Calculated properties

formula & case & method & remark & smallest interatomic distance between non-bonded adsorbate F and surface H atoms [Å] \\
\hline
octafluorocyclobutane adsorbed on GaN(0001), with NH2 on three in four of the top Ga atoms and NH3 on the rest & molecular adsorption, coverage 0.95 nm⁻² & r2SCAN+rVV10 & the slab has an unscreened polarization field & 2.53 \\